Computed values

PBEsol+DMFT gives Ca1 Ni4 O8 in R-3m, no. 166 (ε_biax = +1% in the (0001) plane) a largest screened d-shell local moment in the paramagnetic phase of 1.777 μB and a largest instantaneous d-shell moment m_inst of 1.844 μB.
PBEsol+DMFT predicts that Cu6 Mo1 Nb1 in P4/mmm, no. 123 has a largest screened d-shell local moment in the paramagnetic phase of 0.236 μB, a largest instantaneous d-shell moment m_inst of 1.866 μB and a mass enhancement factor of 1.151.
PBEsol+DMFT gives Mo1 S3 Te1 Zr1 in P3m1, no. 156 a largest screened d-shell local moment in the paramagnetic phase of 0.078 μB, a largest instantaneous d-shell moment m_inst of 1.748 μB and a mass enhancement factor of 1.017.
PBEsol+DMFT predicts that Br1 Se1 V1 in P21/m, no. 11 has a largest screened d-shell local moment in the paramagnetic phase of 1.949 μB and a largest instantaneous d-shell moment m_inst of 2.427 μB.
PBEsol+DMFT gives delta′-NbN in P63/mmc (-0.5% biaxial strain in the (11-20) plane) a largest screened d-shell local moment in the paramagnetic phase of 0.000 μB, a largest instantaneous d-shell moment m_inst of 1.566 μB and a mass enhancement factor of 1.075.
PBEsol+DMFT predicts that MnFe2Si in Fm-3m has a largest screened d-shell local moment in the paramagnetic phase of 2.665 μB and a largest instantaneous d-shell moment m_inst of 3.010 μB.
PBEsol+DMFT predicts that Ag2 Mn1 S4 Sn1 in I-42m, no. 121 has a largest screened d-shell local moment in the paramagnetic phase of 4.758 μB and a largest instantaneous d-shell moment m_inst of 4.784 μB.
PBEsol+DMFT gives Al1 Na1 O4 V1 in I-4, no. 82 a largest screened d-shell local moment in the paramagnetic phase of 0.969 μB and a largest instantaneous d-shell moment m_inst of 1.534 μB.
PBEsol+DMFT predicts that NbWMo4 in Cmmm has a largest screened d-shell local moment in the paramagnetic phase of 0.079 μB, a largest instantaneous d-shell moment m_inst of 1.742 μB and a mass enhancement factor of 1.076.
PBEsol+DMFT predicts that Hf1 Mn4 Zr1 in F-43m, no. 216 has a largest screened d-shell local moment in the paramagnetic phase of 0.817 μB, a largest instantaneous d-shell moment m_inst of 2.180 μB and a mass enhancement factor of 1.847.
PBEsol+DMFT gives Co1 La2 Ni1 Rh2 in C2/m, no. 12 a largest screened d-shell local moment in the paramagnetic phase of 0.552 μB, a largest instantaneous d-shell moment m_inst of 1.556 μB and a mass enhancement factor of 1.522.
PBEsol+DMFT gives Au1 Mn1 S2 in R-3m, no. 166 (keeping the AuCoS2 lattice) a largest screened d-shell local moment in the paramagnetic phase of 2.016 μB and a largest instantaneous d-shell moment m_inst of 2.474 μB.
PBEsol+DMFT gives C1 Mo2 Ta1 in P63/mmc, no. 194 a largest screened d-shell local moment in the paramagnetic phase of 0.074 μB, a largest instantaneous d-shell moment m_inst of 1.736 μB and a mass enhancement factor of 1.049.
PBEsol+DMFT gives Mo1 Ta5 in P-3m1, no. 164 a largest screened d-shell local moment in the paramagnetic phase of 0.116 μB, a largest instantaneous d-shell moment m_inst of 1.734 μB and a mass enhancement factor of 1.012.
PBEsol+DMFT gives Au1 Hf2 Pd1 in Fm-3m, no. 225 a largest screened d-shell local moment in the paramagnetic phase of 0.033 μB, a largest instantaneous d-shell moment m_inst of 0.807 μB and a mass enhancement factor of 1.005.
PBEsol+DMFT predicts that Ge2 Pd1 Zr1 in P4/nmm, no. 129 (keeping the ZrAuGe2 lattice) has a largest screened d-shell local moment in the paramagnetic phase of 0.029 μB, a largest instantaneous d-shell moment m_inst of 0.754 μB and a mass enhancement factor of 1.018.